{"formula": "m-HfO2(001) on a-SiO2", "case": "Hf atom (bonded to 6 O at 2.00 to 2.14 Å; 2.3 Å from the defect's centre; 4.2 Å into the monoclinic HfO2 from the interface) at an O vacancy (charge +2; 2.5 Å into the monoclinic HfO2 from the interface) in a stack", "xc": "r2SCAN ΔSCF on HSE06 geometries", "remark": "atoms' shifts narrowly missed their lab check; one small model of the interface; the frozen core made Hf's shifts 21% too large in test molecules", "Hf 4f core-level shift relative to the mean binding energy inside the defect-free monoclinic HfO2 [eV]": 0.27}